First-principles data

Calculations on the fragmentation of surface-bound SiIN(C(CH₃)(NCH₃))(CH₃) into SiI and N,N'-dimethylacetamidinate (Me-amd) adsorbates on IrSi(011) with silicon termination (lattice constants b < a < c) (Me-amd: N,N'-dimethylacetamidinate) with optB88-vdW//rev-vdW-DF2 (remark: the same calculation in rev-vdW-DF2 missed its lab check) yield an activation barrier relative to the adsorbed reactant of 0.70 eV. With HSE06 on r2SCAN geometries, we obtain for an O atom (bonded to 1 In and 2 Ga; 1.82 Å from the defect) at interstitial H (charge -1; as a hydroxyl; nearest metals Zn at 2.3 Å, Ga at 2.5 Å, Zn at 2.6 Å, In at 2.8 Å and Zn at 2.9 Å) in amorphous multicomponent oxide with In, Ga and Zn cations in a mole ratio of 4:2:3 (remark: such values missed their lab check; a learned potential made the glass; it may ionize in a larger cell; metals trap two of the electrons, and in HSE06 such forms are almost never as stable as charge +1; includes a lasting rearrangement of the glass) an oxygen-17 quadrupolar coupling C_Q of 4.84 MHz. Calculations on a Zn atom (bonded to 4 O; 2.52 Å from the defect) at interstitial H (charge +1; as a hydroxyl; nearest metals Zn at 2.5 Å, Zn at 2.5 Å, In at 2.8 Å, In at 2.8 Å and Ga at 2.9 Å) in amorphous InGaZnO₄ with a low mass density of 5.24 g cm⁻³ with HSE06 on r2SCAN geometries (remark: such values missed their lab check; a learned potential made the glass; includes a lasting rearrangement of the glass) yield a ⁶⁷Zn C_Q of 29.4 MHz. With ωB97M-V/SMD//B3LYP-D4, we obtain for the second intermediate in the aqueous cleavage of the Si-O bond of Si(OSiH3)2F-OSiH3 (a cluster model of SiO2) by HF with HCl (3 further explicit waters, etchant at 1 mol/L, its parts already together, associative path; at this point: adduct) a bond order (Wiberg) of the Si–O linkage to the departing fragment of 0.35, a q_IAO(central Si) of 1.98 e and a net atomic charge of the leaving O from IAO population analysis of -0.83 e. With B2GP-PLYP-D3(BJ)//ωB97X-D3(BJ), we obtain for electron-impact ion-pair formation from gas-phase MoBr₃ giving MoBr₂⁺ and Br⁻ (remark: not checked against measurements) a minimum energy thermochemically required for the reaction at 0 K of 8.50 eV. With transition-state theory with Eckart tunneling on CCSD(T)//ωB97X-D3(BJ), we obtain for the gas-phase reaction TiCl4 + cyclo[CH2SiH2CH2SiH2] → Ti(CH2SiH2CH2SiH2Cl)Cl3 (second reactant: a molecular model of a carbosilane ring of two Si; surface modeled: a low-k organosilicate) (remark: not checked against measurements; another of the model's groups binds in the highest saddle, which may lie too low; its basis overbinds saddles with such heavy atoms, so the barrier is probably too low) a log10(k∞/cm³ molecule⁻¹ s⁻¹) at 100 °C of -33.0, a log10(k∞/cm³ molecule⁻¹ s⁻¹) at 200 °C of -29.1, a log10(k∞/cm³ molecule⁻¹ s⁻¹) at 300 °C of -26.6 and a log10(k∞/cm³ molecule⁻¹ s⁻¹) at 400 °C of -24.8. With PBEsol, we obtain for the band of the umbrella of CH3 bonded to Si (one mode per cell) at the reacting site after the step N-H* + SiMe2(NMe2)2 → N-SiMe(NMe2)2* + CH4 on β-Si3N4(0001) with 6.0 NH2 and 6.0 NH per nm² (1.5 nm² cell) (remark: such values missed their lab check in r2SCAN+rVV10; the product may have lower forms) a harmonic vibrational wavenumber ν̃ of 1207 cm^-1. With PBEsol, we obtain for the band of the O-H stretch of weakly hydrogen-bonded OH bonded to Al (the lower in wavenumber of 2 such; 5 modes per cell) on AlN(0001) with 0.75 ML OH and 0.25 ML H₂O on the top-layer Al atoms (1.0 nm² cell) (remark: the slab has an unscreened polarization field) an intensity-weighted average harmonic wavenumber of 3550 cm^-1. Calculations on tetragonal (P42/nmc) ZrO2 with Ti on 37.5% of the cation sites (stress-free, one quasi-random Zr20Ti12O64 cell) with r2SCAN+rVV10 (remark: this method missed its lab check; the tetragonal cell is distorted, and is tetragonal only on average) yield an average clamped static dielectric constant of 43.6, a smallest principal static relative permittivity, strain-clamped of 21.3, an intermediate principal static κ at fixed strain of 47.3 and a largest eigenvalue of the static dielectric tensor at fixed strain of 62.1. Calculations on a Zn atom (bonded to 4 O at 1.94 to 2.09 Å) in amorphous multicomponent oxide with In, Ga and Zn cations in a mole ratio of 2:2:1 (defect-free, quenched sample 4) with r2SCAN (remark: such values missed their lab check; a learned potential made the glass) yield a ⁶⁷Zn C_Q of -21.7 MHz and a quadrupole asymmetry parameter η of 0.58. Calculations on lanthanum–titanium co-doped tetragonal HfO₂ (P42/nmc), on 12.5% and 6.25% of cation sites respectively, with 3.12% of O sites vacant as compensation (stress-free, one quasi-random Hf26La4Ti2O62 cell) with PBEsol (remark: the same calculation in r2SCAN+rVV10 missed its lab check; the polar phase is strongly distorted; the tetragonal cell is distorted, and is tetragonal only on average) yield an energy relative to the polar o-phase (Pca2_1) of -26.1 meV per formula unit. Calculations on the gas-phase DEA reaction CCl₂I + e⁻ → CCl₂⁻ + I with B2GP-PLYP-D3(BJ)//ωB97X-D3(BJ) (remark: not checked against measurements) yield a minimum energy thermochemically required for the reaction at 0 K of 0.08 eV. Calculations on an N vacancy near the interface of Al₀.₂₅Ga₀.₇₅N strained in-plane to the GaN(0001) lattice (6.0 Å into the Al0.25Ga0.75N from interface 1, the Ga face, (0001), of GaN against Al0.25Ga0.75N, at a site bonded to 1 Al + 3 Ga) with HSE06 (remark: one site in one model; one charge is only metastable; this method missed its lab check) yield a vertical charge transition level above the GaN VBM (charge +1 → 0) of 3.80 eV, a Franck-Condon relaxation energy in charge state 0 after the vertical transition from +1 of 0.54 eV, a vertical charge transition level above the GaN VBM (charge 0 → +1) of 2.45 eV, a Franck-Condon relaxation energy in charge state +1 after the vertical transition from 0 of 0.81 eV and a ΔQ (+1/0) of 2.8 amu^½ Å. With ωB97M-V//ωB97X-D3(BJ), we obtain for the gas-phase dissociation Si(SiMe3)Cl2⁻ → Si(SiMe3)Cl⁻ + Cl (remark: not checked against measurements) a dissociation energy at 0 K of 4.53 eV. Calculations on the gas-phase reaction MoO2Br2 + Si(OOH)(OSiH3)3 → MoO(OOSi(OSiH3)3)(OH)Br2 (second reactant: a molecular model of a hydroperoxide; surface modeled: silica) with transition-state theory with Eckart tunneling on r2SCAN-D4//ωB97X-D3(BJ) (remark: not checked against measurements; another of the model's groups binds in the highest saddle, which may lie too low) yield a log10(k∞/cm³ molecule⁻¹ s⁻¹) at 100 °C of -22.4, a log10(k∞/cm³ molecule⁻¹ s⁻¹) at 200 °C of -21.4, a log10(k∞/cm³ molecule⁻¹ s⁻¹) at 300 °C of -20.7 and a log10(k∞/cm³ molecule⁻¹ s⁻¹) at 400 °C of -20.2. Calculations on Si(OH)₃–OSi(OH)₃ + H2O (aqueous Si–O cleavage, SiO₂ cluster model) (1 further explicit water, in pure water, associative path) with DLPNO-CCSD(T)/CBS//B3LYP-D4 plus ωB97M-V/SMD solvation (remark: this method missed its lab check; the change with temperature is unreliable) yield a log10 of the Eyring rate constant per bond (s⁻¹) in pure water at 80 °C of -6.0 and a log10 of the Eyring rate constant per bond (s⁻¹) in pure water at 160 °C of -4.3. Calculations on an Asᵢ center in Al₇BN₈ (No. 8) (an ordered alloy) with r2SCAN with HSE06 band edges (remark: a lower state may be missing; the host's gap may be too narrow) yield a transition level ε(+2/+1) measured from the VBM of 2.52 eV, a transition level ε(+2/+1) measured down from the CBM of 2.57 eV, a transition level ε(+1/0) measured from the VBM of 3.00 eV, a donor ionization energy (+1/0) of 2.09 eV, an acceptor ionization energy (0/-1) of 3.27 eV and a transition level ε(0/-1) measured down from the CBM of 1.82 eV. Calculations on the Nᵢ–Oᵢ complex in 4H-SiC (4H polytype, charge -1, Cs symmetry, local vibrational mode: the 2nd highest of 5) with HSE06 at r2SCAN's lattice yield an ω_harm of 1102 cm^-1. With PBEsol + non-self-consistent spin-orbit coupling on rescaled r2SCAN geometries, we obtain for a free-standing 0.99 nm diameter [111] nanowire of Nb (Im-3m) (12 atoms per repeat, 300 K, current along the wire) (remark: not checked against measurements; the relaxation wasn't fully converged; functionals differ widely on its moments) a ballistic conductance of 12.5 G₀, a Sharvin conductance per unit cross section GSh/A of 1.30 ×10¹⁵ S/m², a (G_bal/A)/(G_bal/A)_bulk of 0.677 and a CRTA conductivity divided by the bulk value at identical τ of 0.398. Calculations on polar orthorhombic (Pca21) Hf0.5Zr0.5O2 with Dy on 12.5% of the cation sites and compensating vacancies on 3.12% of the O sites (stress-free, one quasi-random Hf14Zr14Dy4O62 cell, single domain, axis 1 the long one and 3 along the polarization as counted from fluorite) with r2SCAN+rVV10 (remark: not checked against measurements) yield a d31 piezoelectric coefficient of 2.4 pm/V, a d32 piezoelectric coefficient of -3.5 pm/V, a d15 piezoelectric coefficient of 3.9 pm/V and a d24 piezoelectric coefficient of 10.1 pm/V. With a collision-limit estimate on CCSD(T)//PBE0-D3(BJ), we obtain for the gas-phase reaction HfCl3(SMe) → HfCl3 + SMe (remark: not checked against measurements) a maximum possible log10 k∞ at 200 °C, k∞ in s⁻¹ of -22.8, a maximum possible log10 k∞ at 300 °C, k∞ in s⁻¹ of -15.7 and a maximum possible log10 k∞ at 400 °C, k∞ in s⁻¹ of -10.6. With transition-state theory on ωB97M-V//r2SCAN+rVV10, we obtain for trimethoxy(propyl)silane adsorbed on Si(100)-(2×1), with one H on each dimer atom (1.18 nm² cell, gas at 10 Pa) (remark: not checked against measurements) a lg θeq for molecular adsorption at 250 °C, with no reactions considered of -8.9. With RPBE//rev-vdW-DF2, we obtain for decomposition of adsorbed Al(C₂H₅)₃Br to adsorbed Al(C₂H₅)₂Br and adsorbed C₂H₅ on Al/Sc-terminated Al₃Sc(111) (remark: DFT didn't follow the whole path) an activation barrier relative to the adsorbed reactant of 0.44 eV. With HSE06 on r2SCAN+rVV10 geometries, we obtain for the 4-cation-layer brookite TiO₂(010) slab in vacuum (indexed on a 9.2 × 5.4 × 5.1 Å cell, bare) (remark: not checked against measurements; the k-mesh can miss a band edge) an ionisation potential averaged over the two faces of 8.44 eV, an electron affinity averaged over both surfaces of 3.91 eV and a calculated band gap (counting any surface states) of 4.53 eV.